According to r²SCAN, tetragonal TaSiC2 (space group P-4m2) (on the lattice of TiSiC2) has a D(E) averaged from about 0.2 eV below to about 0.2 eV above EF of 0.503 states/eV per atom and an average band velocity magnitude at EF of 4.246 10⁵ m/s.
At the AM05 level, Zr6WPd (space group I4/mmm) shows a D(E) averaged from about 0.2 eV below to about 0.2 eV above EF of 1.207 states/eV per atom.
At the AM05 level, NiAg3O6 (space group Cmmm) shows a D(E) averaged from about 0.2 eV below to about 0.2 eV above EF of 0.748 states/eV per atom.
At the GGA-PBEsol level, monoclinic CoCu2Sn4 (space group C2/m) shows a D(E) averaged from about 0.2 eV below to about 0.2 eV above EF of 0.365 states/eV per atom, a Hill shear modulus of 48.93 GPa, an isotropic Young's modulus in the Voigt–Reuss–Hill (VRH) scheme of 126.0 GPa, a Hill-averaged Poisson ratio of 0.288, a polycrystalline longitudinal sound velocity of 4.380 km s⁻¹ and a polycrystalline shear wave velocity of 2.391 km s⁻¹.
According to vdW-DF, monoclinic Ba2CaNbO6 (space group C2/m) has a D(E) averaged from about 0.2 eV below to about 0.2 eV above EF of 0.957 states/eV per atom.
At the r²SCAN level, HfZr3NbN5 (space group Imm2) (+6.75% shear strain between [001] and [010]) shows a D(E) averaged from about 0.2 eV below to about 0.2 eV above EF of 0.358 states/eV per atom, a total energy per atom referenced to zero strain of 19.44 meV/atom and a shear stress component of 7.717 GPa.
According to HSEsol, Mn4GeC2As (space group P-6m2) has a D(E) averaged from about 0.2 eV below to about 0.2 eV above EF of 0.354 states/eV per atom, an electron spin polarization in an energy window around EF of 13.73 % and a max. atomic spin moment ms of 3.291 Bohr magnetons.
At the GGA-PBEsol level, monoclinic MoIrNi (space group P2_1/m) (-1.5% biaxial strain in the (001) plane, other dimensions held) shows a D(E) averaged from about 0.2 eV below to about 0.2 eV above EF of 0.721 states/eV per atom, a total energy per atom referenced to zero strain of 12.78 meV/atom and an average in-plane stress (σxx + σyy)/2 (tensile > 0) of -10.81 GPa.
According to TASK, PbHgSe2 (space group P4/mmm) has a D(E) averaged from about 0.2 eV below to about 0.2 eV above EF of 0.246 states/eV per atom.
According to HISS, ZrCo5 (space group F-43m) has a D(E) averaged from about 0.2 eV below to about 0.2 eV above EF of 0.466 states/eV per atom, an electron spin polarization in an energy window around EF of -1.87 % and a max. atomic spin moment ms of 1.981 Bohr magnetons.
At the vdW-DF3-opt2 level, rhombohedral Au2BiSe (space group R-3m) shows a D(E) averaged from about 0.2 eV below to about 0.2 eV above EF of 0.451 states/eV per atom and an average band velocity magnitude at EF of 7.698 10⁵ m/s.
According to HSE, monoclinic AgCu2In5 (space group Cm) (-2.4% biaxial strain in the (001) plane, other dimensions held) (remark: doubtful: the k-mesh, or the interpolation on it, may be too coarse) has a D(E) averaged from about 0.2 eV below to about 0.2 eV above EF of 0.273 states/eV per atom.
According to HSE, orthorhombic HfAu5 (space group Cmmm) has a D(E) averaged from about 0.2 eV below to about 0.2 eV above EF of 0.360 states/eV per atom.
According to GGA-PBEsol, tetragonal Ti2Cu3 (space group P4/nmm) (+2.25% shear strain between [100] and [001]) has a D(E) averaged from about 0.2 eV below to about 0.2 eV above EF of 0.485 states/eV per atom, an electron spin polarization in an energy window around EF of -4.47 %, a max. atomic spin moment ms of 0.237 Bohr magnetons, a total energy per atom referenced to zero strain of 1.882 meV/atom and a shear stress component of 2.006 GPa.
According to AM05, 1T-PdSe2 has a D(E) averaged from about 0.2 eV below to about 0.2 eV above EF of 0.414 states/eV per atom and an average band velocity magnitude at EF of 5.720 10⁵ m/s.
At the HSE level, tetragonal Ca2CoNi3P4 (space group P-4m2) shows a D(E) averaged from about 0.2 eV below to about 0.2 eV above EF of 0.250 states/eV per atom, an electron spin polarization in an energy window around EF of -6.54 % and a max. atomic spin moment ms of 1.825 Bohr magnetons.